First-principles data

Electrons in Ba3PdAl10O20 (C2/m) was studied in r2SCAN + SOC (remark: The electrons are so heavy that they may hop rather than move in bands, which the calculation assumes), where its S at carrier concentration 1e+18 cm⁻³ and T = 600 K equals -746 μV/K, its S at carrier concentration 1e+19 cm⁻³ and T = 600 K equals -548 μV/K, its S at carrier concentration 1e+20 cm⁻³ and T = 600 K equals -348 μV/K and its S at carrier concentration 1e+21 cm⁻³ and T = 600 K equals -139 μV/K.
Within HSE06 + SOC, Bi4O4Se3 (#38) is found to have a σ/τ at zero doping and T = 600 K of 0.0067 ×10¹⁸ per Ω m s and a σ/τ at zero doping and T = 900 K of 0.11 ×10¹⁸ per Ω m s.